{"compound": "trigonal Li2Nb2SeTe3", "space_group": "P3m1, trigonal", "system": "P = 4 GPa", "method": "r2SCAN", "volume per atom [Å^3/atom]": 20.4}